formula & case & method & remark & C 1s XPS peak position on a binding-energy scale zeroed at the adsorbate-free surface's vacuum level and calibrated with one measured line [eV] \\
\hline
dried amorphous SiO2, with strained, exposed Si and 1.4 free OH per nm² & C atom (in CH3O3S; bonded to 3 H and S) of reacted MeSO3H (split into CH3O3S (on Si) and H (on O)), coverage 0.69 per nm² & r2SCAN ΔSCF on r2SCAN+rVV10 geometries & its lab check passed, but had no case like this; one small patch, and a learned potential made the glass; the surface is metastable, as it has a lower form; other products may be lower & 292.21 \\